Computed values

DFT (PBEsol) gives orthorhombic ZnNi2O4 (space group Cmcm) (remark: not the ground state; doubtful) a ρ of 6.668 g/cm3, a nearest-neighbor distance averaged over all atoms of 1.906 Å, a cell parameter a of 2.876 Å, a lattice constant b of 9.261 Å, a unit cell dimension c of 9.230 Å and a closest interatomic contact involving nickel of 1.862 Å.
DFT (PBE) gives cubic Sr2LuIn (space group Fm-3m) a ρ of 5.379 g/cm3, a nearest-neighbor distance averaged over all atoms of 3.599 Å, a cell parameter a of 8.312 Å and a ⟨d⟩ from the Lu site to its 8 NNs of 3.599 Å.
DFT (PBE) gives monoclinic Hf2ZrWC4 (space group C2/m) a ρ of 11.77 g/cm3, a nearest-neighbor distance averaged over all atoms of 2.255 Å, a cell parameter a of 10.76 Å, a lattice constant b of 3.236 Å, a unit cell dimension c of 5.602 Å and a conventional unit-cell parameter β of 100.1 degrees.
DFT (PBE) predicts that rhombohedral AlP (space group R-3m) has a ρ of 2.242 g/cm3, a nearest-neighbor distance averaged over all atoms of 2.319 Å, a cell parameter a of 3.881 Å, a unit cell dimension c of 19.74 Å and a ⟨d⟩ from the Al site to its 4 NNs of 2.455 Å. In experiments on AlP (cubic, F-43m), the density is 2.4 g/cm³ (300 K).
DFT (PBE) gives hexagonal K3Cl2I (space group P-6m2) a ρ of 2.360 g/cm3, a nearest-neighbor distance averaged over all atoms of 3.293 Å, a cell parameter a of 4.557 Å, a unit cell dimension c of 12.33 Å and an average K-site bond length (first coordination sphere) of 3.393 Å.
DFT-LDA predicts that hexagonal CsNa2 (space group P63/mmc) has a ρ of 2.050 g/cm3, a nearest-neighbor distance averaged over all atoms of 3.867 Å, a cell parameter a of 7.279 Å, a unit cell dimension c of 12.63 Å and a ⟨d⟩ from the Na site to its 6 NNs of 3.713 Å.
r2SCAN meta-GGA predicts that orthorhombic SrCaHf2O6 (space group Cmmm) has a ρ of 7.222 g/cm3, a nearest-neighbor distance averaged over all atoms of 2.166 Å, a cell parameter a of 8.009 Å, a lattice constant b of 8.073 Å, a unit cell dimension c of 4.130 Å and a ⟨d⟩ from the Hf site to its 6 NNs of 2.071 Å.
DFT (PBEsol) gives tetragonal Zr2Fe4SnC (space group P4/mmm) a ρ of 8.649 g/cm3, a nearest-neighbor distance averaged over all atoms of 2.524 Å, a cell parameter a of 4.160 Å, a unit cell dimension c of 5.952 Å and an average Zr-site bond length (first coordination sphere) of 2.667 Å.